Computed values

OH-terminated amorphous Ta₂O₅ (4.7 OH nm⁻²), surface Ta atom (bonded to 6 O; 3.8 Å below the adsorbate-free surface's top heavy atom) beside intact adsorbed MoO2Cl2, areal coverage of 0.79 per square nanometer / r²SCAN+rVV10 (remark: one small patch, and a learned potential made the glass; the surface is metastable, as it has a lower form) / shortest Ta–O bond length: 1.86 Å / largest bonded Ta–O distance: 2.42 Å